{"formula": "strontium manganese fluoride (SrMn2F6)", "sg": "P-31m", "case": "neutral native F interstitial (F(i)), 27-site supercell", "xc": "HSE06 hybrid DFT", "remark": "doubtful: the k-mesh, or the interpolation on it, may be too coarse", "computed energy gap between occupied and unoccupied states [eV]": 0.090}
{"formula": "Cd2Zn4S3Se3", "sg": "Pm", "case": "Sb substituting for Se (site 2 of 3), 1 in 6", "xc": "HSE06 hybrid DFT", "computed energy gap between occupied and unoccupied states [eV]": 0.000}
{"formula": "lead tin sulfide (Pb7SnS8)", "sg": "P4/mmm", "xc": "SG4", "computed energy gap between occupied and unoccupied states [eV]": 0.000}
{"formula": "rhombohedral BaBiO3", "case": "substitutional Pd on the Bi site (Pd(Bi)) (site 2 of 2), 1 in every 8 substituted", "xc": "DFT (PBEsol)", "computed energy gap between occupied and unoccupied states [eV]": 0.000}
{"formula": "In2AsSb", "sg": "P1", "case": "substitutional Sn on the Sb site (Sn(Sb)) (site 1 of 2), 1 in every 8 substituted", "xc": "DFT-LDA", "computed energy gap between occupied and unoccupied states [eV]": 0.000}
{"formula": "Sb4SSeTe4", "sg": "R3m", "case": "neutral Se interstitial, 40-atom cell", "xc": "optB86b-vdW", "computed energy gap between occupied and unoccupied states [eV]": 0.000}
{"formula": "In3AsSb2", "sg": "P-4m2", "case": "substitutional Si on the In site (Si(In)) (site 3 of 4), 1 in every 12 substituted", "xc": "DFT (PBEsol)", "computed energy gap between occupied and unoccupied states [eV]": 0.000}
{"formula": "Ga7P6Sb", "sg": "R3m", "case": "neutral P vacancy defect (Vac(P)) (site 6 of 6), 42-site supercell", "xc": "DFT (PBEsol)", "computed energy gap between occupied and unoccupied states [eV]": 0.000}